Formula, Symmetry, Method, Formation energy [eV per atom]
Ti5Nb4P (titanium niobium phosphide), "Cmcm, No. 63", r2SCAN meta-GGA, -0.3